4H-SiC, V_Si-Ti_Si, hk configuration on Si sites, total magnetic moment 2 μ_B for q = -2 and 1 μ_B for q = -3 by DD-r2SCAN (remark: such values missed their lab check) -> emission width at 0 K (hole capture at charge -3) 0.38 eV
monoclinic HfO2, N_O-N_O, on O bonded to 3 Hf at 2.08 Å on average and O bonded to 3 Hf at 2.08 Å on average, magnetization 1 μB per cell at charge +3 and 2 μB per cell at charge +2, not the lowest-energy form at charge +2 by HISS (remark: it has rearranged away from the named sites; such values missed their lab check) -> emission width at 0 K (electron capture at charge +3) 0.56 eV